Calculated properties

Within rev-vdW-DF2, C2H5 adsorbed on Mo(110) precovered with 2.3 (EtCp) per nm² (1.75 nm² cell) is found to have a d(C_ads–Mo_surf), shortest of 2.26 Å, a d(H_ads–Mo_surf), shortest of 2.12 Å, a r_max(C–H), adsorbate-internal bonds of 1.15 Å and a C–C bond distance in the adsorbate of 1.52 Å.